Task: estimate the r²SCAN result for La3 Pd1 Pt1 Rh1 Sn3 in P-6.
Answer: per-atom electron population of the occupied La(5d) states 2.1, centroid of the occupied La 5d PDOS (E_F = 0) -2.46 eV, per-atom electron population of the occupied La(4f) states 0.2, centroid of the occupied La 4f PDOS (E_F = 0) -1.85 eV, per-atom electron population of the occupied Rh(4d) states 8.4 and centroid of the occupied Rh 4d PDOS (E_F = 0) -2.32 eV

Task: estimate the r2SCAN+rVV10 result for At3 Cl3 Ti2 in P-62m.
Answer: per-atom electron population of the occupied Ti(3d) states 2.6, band center ε_3d − E_VBM of occupied Ti states -2.78 eV, per-atom electron population of the occupied At(6p) states 5.2, band center ε_6p − E_VBM of occupied At states -2.53 eV, per-atom electron population of the occupied Cl(3p) states 5.4 and band center ε_3p − E_VBM of occupied Cl states -4.54 eV

Task: estimate the r²SCAN result for Ga1 Mg5 Pt6 in Immm.
Answer: per-atom electron population of the occupied Pt(5d) states 9.3, centroid of the occupied Pt 5d PDOS (E_F = 0) -3.52 eV, per-atom electron population of the occupied Ga(4s) states 1.3, centroid of the occupied Ga 4s PDOS (E_F = 0) -7.47 eV, per-atom electron population of the occupied Ga(4p) states 2.6 and centroid of the occupied Ga 4p PDOS (E_F = 0) -4.45 eV

Q: What does r²SCAN give for Ca2Pt7Si12 in P-3?
A: The per-atom electron population of the occupied Pt(5d) states is 8.9, the centroid of the occupied Pt 5d PDOS (E_F = 0) is -4.89 eV, the per-atom electron population of the occupied Si(3p) states is 2.8 and the centroid of the occupied Si 3p PDOS (E_F = 0) is -4.58 eV.

Q: What does r²SCAN give for Be3 I1 Li4 O12 P3 in P-43n?
A: The per-atom electron population of the occupied P(3p) states is 1.1, the band center ε_3p − E_VBM of occupied P states is -6.01 eV, the per-atom electron population of the occupied O(2p) states is 5.1, the band center ε_2p − E_VBM of occupied O states is -3.59 eV, the per-atom electron population of the occupied I(5p) states is 5.6 and the band center ε_5p − E_VBM of occupied I states is -0.06 eV.

Task: estimate the r²SCAN result for CaAu6Si2 in P4/mmm.
Answer: per-atom electron population of the occupied Au(5d) states 9.7, centroid of the occupied Au 5d PDOS (E_F = 0) -4.82 eV, per-atom electron population of the occupied Si(3p) states 3.3 and centroid of the occupied Si 3p PDOS (E_F = 0) -4.20 eV

Q: What does r²SCAN give for As4 Ni1 Pd3 Ti2 Zr1 in Pm?
A: The per-atom electron population of the occupied Pd(4d) states is 9.2, the centroid of the occupied Pd 4d PDOS (E_F = 0) is -3.81 eV, the per-atom electron population of the occupied As(4s) states is 1.6, the centroid of the occupied As 4s PDOS (E_F = 0) is -12.08 eV, the per-atom electron population of the occupied As(4p) states is 3.8 and the centroid of the occupied As 4p PDOS (E_F = 0) is -4.18 eV.

Q: What does r²SCAN give for F5 Fr2 O1 Rb1 Zr1 in I4mm?
A: The per-atom electron population of the occupied Rb(4p) states is 6.0, the band center ε_4p − E_VBM of occupied Rb states is -8.46 eV, the per-atom electron population of the occupied Zr(4d) states is 1.7, the band center ε_4d − E_VBM of occupied Zr states is -2.75 eV, the per-atom electron population of the occupied O(2p) states is 5.0 and the band center ε_2p − E_VBM of occupied O states is -0.15 eV.

Q: What does r2SCAN+U give for KV(HPO3)2 in Cmc21?
A: The per-atom electron population of the occupied K(3p) states is 6.0, the band center ε_3p − E_VBM of occupied K states is -13.00 eV, the per-atom electron population of the occupied V(3d) states is 3.0, the band center ε_3d − E_VBM of occupied V states is -2.50 eV, the per-atom electron population of the occupied H(1s) states is 1.0 and the band center ε_1s − E_VBM of occupied H states is -5.58 eV.

Q: What does r²SCAN give for Ag1 Mn1 Pd2 in P4/mmm?
A: The per-atom electron population of the occupied Mn(3d) states is 5.4, the centroid of the occupied Mn 3d PDOS (E_F = 0) is -3.09 eV, the per-atom electron population of the occupied Pd(4d) states is 9.5, the centroid of the occupied Pd 4d PDOS (E_F = 0) is -2.49 eV, the per-atom electron population of the occupied Ag(4d) states is 9.8 and the centroid of the occupied Ag 4d PDOS (E_F = 0) is -4.65 eV.

Task: estimate the r²SCAN result for H2 Na3 O6 Os1 in P2_1/m.
Answer: per-atom electron population of the occupied Os(5d) states 4.8, band center ε_5d − E_VBM of occupied Os states -6.27 eV, per-atom electron population of the occupied O(2p) states 4.9, band center ε_2p − E_VBM of occupied O states -3.61 eV, per-atom electron population of the occupied H(1s) states 0.3 and band center ε_1s − E_VBM of occupied H states -6.45 eV

Task: estimate the r²SCAN result for SrLa3Al8 in P3m1.
Answer: per-atom electron population of the occupied La(5d) states 2.4, centroid of the occupied La 5d PDOS (E_F = 0) -1.96 eV, per-atom electron population of the occupied La(4f) states 0.2, centroid of the occupied La 4f PDOS (E_F = 0) -1.27 eV, per-atom electron population of the occupied Al(3p) states 2.1 and centroid of the occupied Al 3p PDOS (E_F = 0) -2.65 eV

Q: What does r2SCAN+rVV10 give for Bi1 Fr1 Pb1 in Imm2?
A: The per-atom electron population of the occupied Bi(6p) states is 3.4 and the band center ε_6p − E_VBM of occupied Bi states is -1.78 eV.

Q: What does r2SCAN+rVV10 give for Cl1 Se2 Tl1 U1 in P2_1/m?
A: The per-atom electron population of the occupied Se(4p) states is 4.4, the band center ε_4p − E_VBM of occupied Se states is -2.48 eV, the per-atom electron population of the occupied Cl(3p) states is 5.3 and the band center ε_3p − E_VBM of occupied Cl states is -3.74 eV.

Q: What does r2SCAN+rVV10 give for C4H9Br2NO2 in P2_12_12_1?
A: The per-atom electron population of the occupied C(2p) states is 2.6, the band center ε_2p − E_VBM of occupied C states is -5.40 eV, the per-atom electron population of the occupied H(1s) states is 0.6, the band center ε_1s − E_VBM of occupied H states is -5.73 eV, the per-atom electron population of the occupied O(2p) states is 4.3 and the band center ε_2p − E_VBM of occupied O states is -3.86 eV.

Task: estimate the r²SCAN result for Li2 Na2 O6 Os1 in P-31m.
Answer: per-atom electron population of the occupied Os(5d) states 4.6, band center ε_5d − E_VBM of occupied Os states -5.43 eV, per-atom electron population of the occupied O(2p) states 4.9 and band center ε_2p − E_VBM of occupied O states -1.93 eV